Computed values

Within r2SCAN+rVV10 shifted to the HSE06 gap, ErTmAg2S4 (P2/m) is found to have a long-wavelength index of refraction of 2.56, a high-frequency dielectric constant of 6.56, a real refractive index (589 nm) of 2.71, a static electronic birefringence of 0.093, a birefringence at a wavelength of 589 nm of 0.127 and an Abbe no. of 14.

C14H13CuN3OS (#2) was studied in r2SCAN+rVV10 shifted to the HSE06 gap, where its long-wavelength index of refraction equals 1.88, its high-frequency dielectric constant equals 3.53, its real refractive index (589 nm) equals 1.95, its static electronic birefringence equals 0.469, its birefringence at a wavelength of 589 nm equals 0.536 and its Abbe no. equals 16.

Within r2SCAN+U shifted to the HSE06 gap, sodium manganese pyrophosphate (#1) is found to have a long-wavelength index of refraction of 1.58, a high-frequency dielectric constant of 2.48, a real refractive index (589 nm) of 1.59, a static electronic birefringence of 0.011, a birefringence at a wavelength of 589 nm of 0.012 and an Abbe no. of 68.

La4Te3S4 (#12) was studied in r2SCAN+rVV10 shifted to the HSE06 gap, where its long-wavelength index of refraction equals 2.61, its high-frequency dielectric constant equals 6.84, its real refractive index (589 nm) equals 2.95, its static electronic birefringence equals 0.316, its birefringence at a wavelength of 589 nm equals 0.661 and its photon energy at which the direct absorption coefficient reaches 1 μm⁻¹ equals 2.48 eV.

RbYbCl3 (#194) was studied in r2SCAN+rVV10 shifted to the HSE06 gap, where its long-wavelength index of refraction equals 1.71, its high-frequency dielectric constant equals 2.91, its real refractive index (589 nm) equals 1.78, its static electronic birefringence equals 0.152, its birefringence at a wavelength of 589 nm equals 0.270 and its photon energy at which the direct absorption coefficient reaches 1 μm⁻¹ equals 2.61 eV.

Within r2SCAN+rVV10 shifted to the HSE06 gap, HfHCl3 (Ima2) is found to have a long-wavelength index of refraction of 1.67, a high-frequency dielectric constant of 2.78, a real refractive index (589 nm) of 1.70, a static electronic birefringence of 0.134, a birefringence at a wavelength of 589 nm of 0.151 and an Abbe no. of 28.

Within r2SCAN+rVV10 shifted to the HSE06 gap, K3Pm2BiSe6 (#12) is found to have a long-wavelength index of refraction of 2.47, a high-frequency dielectric constant of 6.11, a real refractive index (589 nm) of 2.67, a static electronic birefringence of 0.179, a birefringence at a wavelength of 589 nm of 0.251 and an Abbe no. of 9.1.

Within r2SCAN shifted to the HSE06 gap, Sc2ZrF11 (#72) is found to have a long-wavelength index of refraction of 1.63, a high-frequency dielectric constant of 2.66, a real refractive index (589 nm) of 1.70, a static electronic birefringence of 0.289, a birefringence at a wavelength of 589 nm of 0.421 and an Abbe no. of 7.8.

Sr2CdAsP (#36) was studied in r2SCAN+rVV10 shifted to the HSE06 gap, where its long-wavelength index of refraction equals 2.90, its high-frequency dielectric constant equals 8.43, its real refractive index (589 nm) equals 3.43, its static electronic birefringence equals 0.056, its birefringence at a wavelength of 589 nm equals 0.108 and its photon energy at which the direct absorption coefficient reaches 1 μm⁻¹ equals 1.66 eV.

Within r2SCAN shifted to the HSE06 gap, Rb4PbU3O12 (Im-3m) is found to have a long-wavelength index of refraction of 2.05, a high-frequency dielectric constant of 4.22, a real refractive index (589 nm) of 2.12, an Abbe no. of 21, a photon energy at which the direct absorption coefficient reaches 1 μm⁻¹ of 4.29 eV and a computed absorption threshold measured from the band-gap energy of 0.81 eV.

Within r2SCAN+rVV10 shifted to the HSE06 gap, Cs2NpBr2Cl4 (I4/mmm) is found to have a long-wavelength index of refraction of 1.75, a high-frequency dielectric constant of 3.07, a real refractive index (589 nm) of 1.78, a static electronic birefringence of 0.028, a birefringence at a wavelength of 589 nm of 0.034 and an Abbe no. of 34.

Within r2SCAN shifted to the HSE06 gap, Zn2PtO4 (#95) is found to have a long-wavelength index of refraction of 2.26, a high-frequency dielectric constant of 5.10, a real refractive index (589 nm) of 2.34, a static electronic birefringence of 0.009, a birefringence at a wavelength of 589 nm of 0.016 and an Abbe no. of 19.

Cs2Rb3KF6 (#12) was studied in r2SCAN shifted to the HSE06 gap, where its long-wavelength index of refraction equals 1.46, its high-frequency dielectric constant equals 2.14, its real refractive index (589 nm) equals 1.47, its static electronic birefringence equals 0.001, its birefringence at a wavelength of 589 nm equals 0.001 and its Abbe no. equals 85.

Within r2SCAN+rVV10 shifted to the HSE06 gap, Tl2CeS3 (#12) is found to have a long-wavelength index of refraction of 2.93, a high-frequency dielectric constant of 8.59, a real refractive index (589 nm) of 3.29, a static electronic birefringence of 0.088, a birefringence at a wavelength of 589 nm of 0.279 and a photon energy at which the direct absorption coefficient reaches 1 μm⁻¹ of 1.41 eV.

Within r2SCAN shifted to the HSE06 gap, Sr3Ga3TaSi2O14 (P321) is found to have a long-wavelength index of refraction of 1.76, a high-frequency dielectric constant of 3.11, a real refractive index (589 nm) of 1.79, a static electronic birefringence of 0.038, a birefringence at a wavelength of 589 nm of 0.042 and an Abbe no. of 50.

BiInSe3 (Cmc21) was studied in r2SCAN+rVV10 shifted to the HSE06 gap, where its long-wavelength index of refraction equals 3.31, its high-frequency dielectric constant equals 11.0, its real refractive index (589 nm) equals 4.20, its static electronic birefringence equals 0.121, its birefringence at a wavelength of 589 nm equals 0.247 and its photon energy at which the direct absorption coefficient reaches 1 μm⁻¹ equals 1.91 eV.

Within r2SCAN+rVV10 shifted to the HSE06 gap, Bi2ZnO4 (C2/m) is found to have a long-wavelength index of refraction of 2.32, a high-frequency dielectric constant of 5.40, a real refractive index (589 nm) of 2.42, a static electronic birefringence of 0.158, a birefringence at a wavelength of 589 nm of 0.176 and an Abbe no. of 18.

K3ThF7 (#8) was studied in r2SCAN shifted to the HSE06 gap, where its long-wavelength index of refraction equals 1.41, its high-frequency dielectric constant equals 1.99, its real refractive index (589 nm) equals 1.42, its static electronic birefringence equals 0.006, its birefringence at a wavelength of 589 nm equals 0.006 and its Abbe no. equals 91.

Within r2SCAN+rVV10 shifted to the HSE06 gap, CsPrS2 (#194) is found to have a long-wavelength index of refraction of 2.18, a high-frequency dielectric constant of 4.73, a real refractive index (589 nm) of 2.28, a static electronic birefringence of 0.074, a birefringence at a wavelength of 589 nm of 0.092 and an Abbe no. of 14.

Within r2SCAN shifted to the HSE06 gap, SrAgScS3 (#11) is found to have a long-wavelength index of refraction of 2.50, a high-frequency dielectric constant of 6.26, a real refractive index (589 nm) of 2.71, a static electronic birefringence of 0.063, a birefringence at a wavelength of 589 nm of 0.108 and a photon energy at which the direct absorption coefficient reaches 1 μm⁻¹ of 2.44 eV.

P4ON6 (#58) was studied in r2SCAN shifted to the HSE06 gap, where its long-wavelength index of refraction equals 1.81, its high-frequency dielectric constant equals 3.28, its real refractive index (589 nm) equals 1.84, its static electronic birefringence equals 0.104, its birefringence at a wavelength of 589 nm equals 0.110 and its Abbe no. equals 47.

Within r2SCAN+rVV10 shifted to the HSE06 gap, VPS4 (#12) is found to have a long-wavelength index of refraction of 2.60, a high-frequency dielectric constant of 6.77, a real refractive index (589 nm) of 2.89, a static electronic birefringence of 0.479, a birefringence at a wavelength of 589 nm of 0.642 and a photon energy at which the direct absorption coefficient reaches 1 μm⁻¹ of 1.94 eV.

Within r2SCAN+U+rVV10 shifted to the HSE06 gap, KPb2TiBr8 (P-1) is found to have a long-wavelength index of refraction of 2.09, a high-frequency dielectric constant of 4.38, a real refractive index (589 nm) of 2.19, a static electronic birefringence of 0.067, a birefringence at a wavelength of 589 nm of 0.088 and a photon energy at which the direct absorption coefficient reaches 1 μm⁻¹ of 2.73 eV.

Rb2NaCuCl6 (Fm-3m) was studied in r2SCAN+rVV10 shifted to the HSE06 gap, where its long-wavelength index of refraction equals 2.06, its high-frequency dielectric constant equals 4.26, its real refractive index (589 nm) equals 3.17, its photon energy at which the direct absorption coefficient reaches 1 μm⁻¹ equals 1.60 eV, its computed absorption threshold measured from the band-gap energy equals 0.18 eV and its photon energy at which the direct absorption coefficient reaches 10 μm⁻¹ equals 1.91 eV.